PET-OMAD-S (machine-learned potential) predicts that Cd2ZnSeTe2 [Imm2] has an E_f of -0.4 eV atom⁻¹. LDA predicts that WGe5C6 [C222, orthorhombic] (constrained to the WSi5C6 lattice) has a density of states N(E) averaged over approximately EF ± 0.4 eV of 0.333 states/eV per atom. HSE06 predicts that V2SnBaO8 [P-3m1, trigonal] has a density ρ of 4.109 g/cm3, a mean NN distance of 1.806 Å, an a-axis lattice constant of 5.572 Å, a c lattice constant of 7.302 Å and a ⟨d⟩ from the Sn site to its 6 NNs of 2.031 Å. r2SCAN gives PdMo2V3 [P4/mmm, tetragonal] a mean atomic volume of 14 A^3/atom. MACE-MPA-0 (machine-learned potential) predicts that Rh2RuScB [P4/mmm, tetragonal] has a VRH shear modulus G of 85.19 GPa, a Young's modulus (Voigt–Reuss–Hill average) of 223.5 GPa, a stiffness matrix element C11 of 363.5 GPa, a stiffness matrix element C12 of 109.6 GPa, a stiffness matrix element C13 of 116.5 GPa and a stiffness matrix element C33 of 367.9 GPa. PBEsol predicts that Cs3F2Cl [P-3m1, trigonal] (remark: doubtful) has a directionally averaged hole effective mass (harmonic mean) of 3.794 m_e. PBEsol gives AlBP2 [P3m1, trigonal] (under an applied pressure of 6 GPa) a mean atomic volume of 15 A^3/atom. PBEsol predicts that BiTaO4 [P2/c] has a static dielectric constant ε0 of 42. In experiments on BiTaO4 (phase not stated), the static permittivity is 43.5 (ceramic, microwave frequency).